First-principles data

Q: What does r2SCAN give for the Al_Ti defect in rutile TiO2 (remark: this charge state isn't settled)?
A: The Bader charge on Al for defect charge state q = +1 is 2.60 e.

Task: estimate the r2SCAN+rVV10 result for a top Al atom (originally bonded to 3 O) carrying 3 HCOO (the surface has 3 H on its O atoms) on clean (0001) facet of α-Al2O3 (A = 1.37 nm² per surface cell).
Answer: Bader partial charge on the aluminum atom 2.61 e, net Bader charge of all ligands -2.65 e, outward displacement Δz of the aluminum atom 1.14 Å, shortest Al–surface bond length 1.87 Å and number of remaining Al–surface bonds 3

Task: estimate the r2SCAN result for the Al_Hf defect in HfZrO4 (space group Cmmm, No. 65) (remark: this charge state isn't settled).
Answer: Bader charge on Al for defect charge state q = +2 2.60 e and Bader charge on Al for defect charge state q = -1 2.60 e

Q: What does r2SCAN+rVV10 give for the added Al atom (originally bonded to 5 F) carrying 2 Cl (the surface has 2 F fewer) on α-AlF3(01-12) carrying one AlF3 adspecies (A = 1.92 nm² per surface cell) (remark: a state may be metastable)?
A: The Bader partial charge on the aluminum atom is 2.57 e, the net Bader charge of all ligands is -1.60 e, the outward displacement Δz of the aluminum atom is 0.13 Å, the shortest Al–surface bond length is 1.81 Å and the number of remaining Al–surface bonds is 3.

Q: What does r2SCAN+rVV10 give for a top Al atom (originally bonded to 4 F and 2 O) carrying 1 NH3 on AlOF in amorphous form (restructured surface, 1.39 nm² supercell) (remark: a state may be metastable; one site of one small amorphous model)?
A: The Bader partial charge on the aluminum atom is 2.61 e, the net Bader charge of all ligands is 0.04 e, the outward displacement Δz of the aluminum atom is -0.01 Å, the shortest Al–surface bond length is 1.79 Å and the number of remaining Al–surface bonds is 5.

Q: What does r2SCAN give for the Al_Nb defect in ferroelectric LiNbO3 (space group R3c, No. 161) (remark: this charge state isn't settled)?
A: The Bader charge on Al for defect charge state q = +4 is 2.60 e, the Bader charge on Al for defect charge state q = +3 is 2.59 e, the Bader charge on Al for defect charge state q = +1 is 2.60 e and the Bader charge on Al for defect charge state q = -2 is 2.60 e.

Task: estimate the r2SCAN result for the Al_Y defect in cubic Y2O3 (space group Ia-3, No. 206) (8a site, CN = 6 (O), d_avg = 2.28 Å) (remark: may be far off, from a poor partition).
Answer: Bader charge on Al for defect charge state q = +3 2.56 e and Bader charge on Al for defect charge state q = 0 2.58 e

Q: What does r2SCAN give for the Al_Ti defect in cubic SrTiO3 (space group Pm-3m, No. 221) (remark: this charge state isn't settled)?
A: The Bader charge on Al for defect charge state q = +1 is 2.60 e.

Q: What does HSE06 give for aluminum on nitrogen's site in a stack of monoclinic HfO2(010) sandwiched between TiN(001) electrodes with 3.7 more oxygen atoms per nm² (interface 1, 2.4 Å from the electrode's outermost plane, site with 5 Ti neighbours, 9.4×10¹³ per cm²) (remark: one site in one model; the defect moves or rebonds away from this site)?
A: The QTAIM atomic charge of Al is 2.54 e.

Task: estimate the r2SCAN result for the Al_i defect in bixbyite In2O3.
Answer: Bader charge on Al for defect charge state q = +3 2.55 e

Q: What does r2SCAN+rVV10 give for a top Al atom (originally bonded to 3 N and 3 F) carrying 2 Cl (the surface has 2 F fewer) on AlN(0001), with three F for every four top Al atoms (A = 1.33 nm² per surface cell) (remark: the polar slab has an unscreened field)?
A: The Bader partial charge on the aluminum atom is 2.49 e, the net Bader charge of all ligands is -1.66 e, the outward displacement Δz of the aluminum atom is -0.19 Å, the shortest Al–surface bond length is 1.86 Å and the number of remaining Al–surface bonds is 3.

Q: What does r2SCAN give for the Al_B defect in zinc-blende BP (space group F-43m, No. 216)?
A: The Bader charge on Al for defect charge state q = 0 is 2.28 e.

Q: What does PBEsol give for Al on W's site in a stack of monoclinic HfO2(010) between W(110) electrodes (in the electrode's outer plane at interface 1, at a site bonded to 2 O + 8 W, 9.4×10¹³ per cm²) (remark: one site in one model; includes another atom's leaving its site)?
A: The QTAIM atomic charge of Al is 1.42 e.

Q: What does r2SCAN give for Al on Ge's site in zinc-blende GeSi (space group F-43m)?
A: The Bader charge on Al for defect charge state q = -1 is 2.00 e.